DFT results

* Mg6Si2SO in C2/m: MACE-MPA-0 (machine-learned potential) (remark: doubtful: the cell and its end members may not have kept one structure) E<sub>mix</sub> (ref. Mg<sub>3</sub>SiO and Mg<sub>3</sub>SiS, both Imma) 43.72 meV per atom